Simulation summary

transition-state theory with Eckart tunneling on ωB97M-V//ωB97X-D3(BJ) predicts that the gas-phase formation of Ga(OH)3 and CH4 from Ga(CH3)(OH)2 and H2O by protonolysis (remark: this method missed its lab check on rates) has a log10 of the rate constant in cm³ molecule⁻¹ s⁻¹ (100 °C, high-pressure limit) of -23.4, a log10 of the rate constant in cm³ molecule⁻¹ s⁻¹ (200 °C, high-pressure limit) of -21.4, a log10 of the rate constant in cm³ molecule⁻¹ s⁻¹ (300 °C, high-pressure limit) of -20.0 and a log10 of the rate constant in cm³ molecule⁻¹ s⁻¹ (400 °C, high-pressure limit) of -19.0.
transition-state theory with Eckart tunneling on PW6B95-D3(BJ)//ωB97X-D3(BJ) predicts that the bimolecular gas-phase abstraction step Br + Ga(C2H5)3 → Ga(CH3CH)(C2H5)2 + HBr (remark: a lower saddle may exist; the pair may be trapped as a complex) has a log10 of the rate constant in cm³ molecule⁻¹ s⁻¹ (100 °C, high-pressure limit) of -13.1, a log10 of the rate constant in cm³ molecule⁻¹ s⁻¹ (200 °C, high-pressure limit) of -12.6, a log10 of the rate constant in cm³ molecule⁻¹ s⁻¹ (300 °C, high-pressure limit) of -12.3 and a log10 of the rate constant in cm³ molecule⁻¹ s⁻¹ (400 °C, high-pressure limit) of -12.0.